DFT results

## Hf0.5Zr0.5O2/SiO2 on Si(001), interstitial H (charge +1; 4.9 Å into the amorphous Hf0.5Zr0.5O2 from the SiO2/Hf0.5Zr0.5O2 interface nearest the channel's upper face; nearest its centre are H at 0.0 Å, O at 1.0 Å and O at 1.8 Å) in a stack
PBEsol on HSE06 geometries results
remark: atoms' shifts narrowly missed their lab check; one small model of the interface
initial-state Zr 3d XPS shift produced by the defect at a single atomic site 2.7 Å from its center: 0.29 eV
change in O 1s binding energy on introducing the defect (initial-state model, 2-atom average at 2.8 Å from the defect centre): 0.06 eV
initial-state Hf 4f XPS shift produced by the defect at a single atomic site 2.9 Å from its center: 0.10 eV
initial-state O 1s XPS shift produced by the defect at a single atomic site 2.9 Å from its center: 0.06 eV
change in O 1s binding energy on introducing the defect (initial-state model, 2-atom average at 3.3 Å from the defect centre): 0.12 eV
initial-state Zr 3d XPS shift produced by the defect at a single atomic site 3.5 Å from its center: 0.17 eV

## bilayer of a-ZrO<sub>2</sub> on top of a-Al<sub>2</sub>O<sub>3</sub>, O vacancy (charge -2; 4.2 Å into the amorphous ZrO2 from the interface; nearest its centre are Zr at 2.0 Å, Zr at 2.1 Å and O at 2.2 Å) in a stack
PBEsol on HSE06 geometries results
remark: atoms' shifts narrowly missed their lab check; one small model of the interface
initial-state Zr 3d XPS shift produced by the defect at a single atomic site 2.0 Å from its center: -1.04 eV
initial-state Zr 3d XPS shift produced by the defect at a single atomic site 2.1 Å from its center: -0.38 eV
initial-state O 1s XPS shift produced by the defect at a single atomic site 2.2 Å from its center: 0.02 eV
initial-state Zr 3d XPS shift produced by the defect at a single atomic site 2.3 Å from its center: -0.64 eV
initial-state O 1s XPS shift produced by the defect at a single atomic site 2.5 Å from its center: -0.15 eV
initial-state O 1s XPS shift produced by the defect at a single atomic site 2.8 Å from its center: 0.01 eV